Task: estimate the r2SCAN molecular dynamics result for the recoil ejection of TiF from the surface of initially clean TiN(100) surface with F added to a coverage of 22.4 × 10¹⁴ cm⁻² (recoil group: whole TiF, direction: outward normal, Ti-N bonds to surface: 5, depth of group's Ti below highest atom: 1.77 Å, cell: 0.71 nm², temperature: 0 K) (remark: not checked against measurements).
Answer: estimated outward kinetic energy of the ejected TiF after a recoil of 14.12 eV 3.30 eV